First-principles data

amorphous form of InGaZnO₄, Ga atom (bonded to 4 O; 2.54 Å from the defect) at an O vacancy holding two H (charge +2; as one H on metal and a hydroxyl; the missing O was bonded to 3 In and 1 Ga; nearest metals In at 2.1 Å, In at 2.2 Å, Ga at 2.3 Å, In at 2.4 Å and Ga at 3.4 Å) by r²SCAN (remark: not checked against measurements; a learned potential made the glass; without the cell's charged background, about 0.2 eV higher per unit of positive charge; with the core hole its sign may differ) => Ga 1s BE shift (initial state only) vs. mean Ga BE of the defect-free film 0.25 eV, initial-state Ga 1s core-level binding energy shift relative to the same atom in the defect-free structure 0.34 eV